DFT results

1. Ti3SiC2 in P6_3/mmc, #194, silver at an interstitial site (Ag_{i}): DFT (r2SCAN) Bader charge on Ag -1.04 e, magnetic moment on the Ag atom 0 μB, Ω_rel 17.1 Å3, minimum Ag-Si distance 2.38 angstrom, minimum Ag-Ti distance 2.76 angstrom
2. rhombohedral BaTiO3, manganese-on-titanium substitution (Mn_{Ti}): hybrid DFT (HSE06) closest manganese–oxygen distance, charge state -3 2.14 angstrom, distance of the Mn atom from the lattice site, charge -3 0.15 angstrom
3. non-crystalline In-Ga oxide of metal composition In:Ga = 2:1, O atom (bonded to 2 In and 2 Ga; 2.64 Å from the defect) at an O vacancy (charge +2; the missing O was bonded to 2 In and 2 Ga; nearest metals In at 2.1 Å, Ga at 2.2 Å, In at 2.2 Å, Ga at 2.5 Å and Ga at 3.7 Å): DFT (r2SCAN) (remark: such values missed their lab check; a learned potential made the glass; the sign means little, as η is near 1) ¹⁷O QCC (C_Q) -2.58 MHz, electric-field-gradient (EFG) asymmetry η 0.96
4. α-cristobalite SiO2(101) surface with 4.9 single silanol groups/nm², reaction O-Si(SiCl3)Cl2* + H2O → O-SiCl2(OH)* + SiHCl3 (co-reactant's ligand exchange; following O-H* + Si2Cl6 → O-Si(SiCl3)Cl2* + HCl; the grafted Si is bonded to one O of the surface; SiCl3 = trichlorosilyl), A_cell = 1.63 nm²: HSE06-D3(BJ)//r2SCAN+rVV10 theoretical initial band gap Eg of the thin slab with its surface states 6.80 eV, pre-reaction HOMO level of the slab relative to E_vac -8.32 eV, vacuum-referenced LUMO level of the slab prior to the reaction -1.52 eV